DFT results

Task: estimate the PBEsol result for the Sb_Sn defect in hexagonal Mg2CoSn in P6_3/mmc (substitution level 1/8).
Answer: substitutional energy -0.41 eV

Task: estimate the r2SCAN result for the Ta_Ti defect in tetragonal ScTiSi in P4/nmm (substitution level 1/8).
Answer: D(E) averaged from about 0.4 eV below to about 0.4 eV above EF 0.768 states/eV per atom

Task: estimate the BEEF-vdW result for monoclinic HfTiNbTe6 in Cm.
Answer: atomic volume 30.3 Å^3/atom

Task: estimate the HSE06 result for the (100) tetragonal Sc4Ga2O surface in I4/mmm (10.4 Å thick layer).
Answer: calculated Eg 0.00 eV

Q: What does r2SCAN give for the (010) surface of Co4Al5Si in C2/m (4.0 Å film)?
A: The workfunction is 4.62 eV.

Q: What does HISS give for tetragonal AgIn2Sn2 in I4mm?
A: The D(E) averaged from about 0.2 eV below to about 0.2 eV above EF is 0.371 states/eV per atom.

Q: What does PBEsol give for cubic Ca6Mg2N in Fm-3m?
A: The D(E) averaged from about 0.2 eV below to about 0.2 eV above EF is 0.888 states/eV per atom, the GH is 13.80 GPa, the E_Hill is 35.66 GPa, the single-crystal elastic constant C11 is 37.06 GPa, the single-crystal elastic constant C12 is 24.45 GPa and the single-crystal elastic constant C44 is 23.13 GPa.

Task: estimate the TPSS result for a two-dimensional crystal of trigonal BiSeBr (bismuth selenobromide) in P3m1 (2 layers thick).
Answer: CBM effective mass 0.26 mₑ

Q: What does LDA give for the (10-10) rhombohedral ordered In0.5Ga0.5O surface in R-3m (5.2 Å thick layer)?
A: The workfunction is 5.85 eV.

Task: estimate the r2SCAN result for the Al_Ga^0 defect (site 4 of 4) in monoclinic Ga4Al3N7 in Cm (28 atoms per supercell, pure elements as reference).
Answer: formation energy -1.92 eV

Task: estimate the PBEsol result for Mn4AlZn3 in I4/mmm.
Answer: enthalpy of mixing ΔH_mix from the P4/mmm end members MnAl and MnZn -2.292 meV/atom, Poisson's ratio (Voigt–Reuss–Hill average) 0.271, longitudinal wave speed cL in a polycrystal 5.599 km/s, polycrystalline shear wave velocity 3.138 km/s and Debye temperature from elastic constants 445.6 K

Q: What does M06-HF give for orthorhombic MgMn2O4 (magnesium manganite) in Fddd?
A: The calculated widest gap in the density of states around EF is 11.82 eV, the calculated occupied-unoccupied gap is 11.82 eV and the largest single-site spin moment (m_max) is 3.753 μ_B.

Task: estimate the DD-RSH-CAM result for Pt substituting for Si (site 1 of 2) in SiO2 in P-1 (1 in 12).
Answer: calculated occupied-unoccupied gap 4.994 eV, total magnetic moment per cell 2 μ_B and largest single-site spin moment (m_max) 0.989 μ_B

Q: What does LDA give for Ti2VCN2 in I4/mmm (remark: doubtful: it includes the strain energy of another functional's geometry)?
A: The formation enthalpy is -1.65 eV per atom.

Task: estimate the r2SCAN result for the Ru_Cu^0 defect in tetragonal RuCo2Cu in P4/mmm (calculated in a cell of 32 atoms) (remark: doubtful).
Answer: D(E) averaged from about 0.4 eV below to about 0.4 eV above EF 0.666 states/eV per atom, near-EF spin polarization -17.29 %, total magnetic moment per cell 41.99 μ_B and largest single-site spin moment (m_max) 2.000 μ_B

Task: estimate the rev-vdW-DF2 result for HfZrTi2S4Se4 in C2/m.
Answer: formation enthalpy -1.43 eV per atom

Q: What does PBEsol+U+SOC give for Cd4MnS4Se in I-4?
A: The largest single-site spin moment (m_max) is 4.550 μ_B and the maximum on-site orbital magnetic moment (absolute value) is 0.002 μ_B.

Q: What does r2SCAN give for the (010) orthorhombic MnFe5Co2 surface in Cmm2 (3.9 Å thick layer)?
A: The D(E) averaged from about 0.2 eV below to about 0.2 eV above EF is 0.859 states/eV per atom, the near-EF spin polarization is -70.55 % and the largest single-site spin moment (m_max) is 3.948 μ_B.

Q: What does r2SCAN give for the (100) tetragonal CaMnFeSi2 surface in I-4m2 (7.7 Å thick layer) (remark: doubtful)?
A: The near-EF spin polarization is 4.32 %.

Q: What does r²SCAN+SOC give for the (110) surface of TiWN in I41md (6.0 Å film)?
A: The D(E) averaged from about 0.2 eV below to about 0.2 eV above EF is 0.757 states/eV per atom.

Q: What does PBEsol give for the V_Ge^0 defect (site 2 of 2) in tetragonal La8PtGe5 in I-4 (28 atoms per supercell, pure elements as reference)?
A: The formation energy is 2.26 eV.

Task: estimate the r²SCAN+SOC result for S substituting for P in BaIrP in P213 (1 in 8).
Answer: D(E) averaged from about 0.4 eV below to about 0.4 eV above EF 0.261 states/eV per atom

Task: estimate the rev-vdW-DF2 result for the Zr_Hf^0 defect in hexagonal HfZrSnN in P-6m2 (32 atoms per supercell, pure elements as reference) (remark: doubtful: it includes the strain energy of another functional's geometry).
Answer: formation energy -0.18 eV

Task: estimate the PBEsol result for Ba substituting for Sr in SrMoF6 in P312 (1 in 6).
Answer: total magnetic moment per cell 12 μ_B and largest single-site spin moment (m_max) 1.221 μ_B

Q: What does MGGAC give for a slab model of the (10-11) surface of Ti3In2 (~8 Å slab cut parallel to {411} of the cubic parent structure, with Tl occupying the outermost In sites)?
A: The D(E) averaged from about 0.2 eV below to about 0.2 eV above EF is 0.674 states/eV per atom, the near-EF spin polarization is 8.52 % and the largest single-site spin moment (m_max) is 1.080 μ_B.

Task: estimate the MACE-MPA-0+D3(BJ) (machine-learned potential) result for monoclinic Bi5SbTe4S5 in Cm.
Answer: bulk modulus B0 34 GPa

Q: What does PBEsol give for the V_Se^0 defect in triclinic Pb7S5Se2 in P-1 (28 atoms per supercell, pure elements as reference) (remark: doubtful)?
A: The formation energy is 1.95 eV.

Q: What does MACE-MPA-0 (machine-learned potential) give for the V_P^0 defect (next to 3 Ga and 1 In) in monoclinic InGa2P3 in P2 (24 atoms per supercell, pure elements as reference)?
A: The formation energy is 2.24 eV.

Task: estimate the PET-OMat-S (machine-learned potential) result for V3Si5Ge in C2.
Answer: polycrystalline shear wave velocity 4.982 km/s and Debye temperature from elastic constants 694.1 K

Task: estimate the HSE06 result for a neutral B interstitial in Hf3C2Si in P63/mmc (36-atom cell).
Answer: D(E) averaged from about 0.4 eV below to about 0.4 eV above EF 0.224 states/eV per atom

Q: What does PBEsol give for orthorhombic Y3Co in Pnma?
A: The formation enthalpy is -0.14 eV per atom.

Task: estimate the PBEsol result for the (100) surface of Y3Pt in Pnma (10.5 Å film).
Answer: surface energy 1.21 J/m2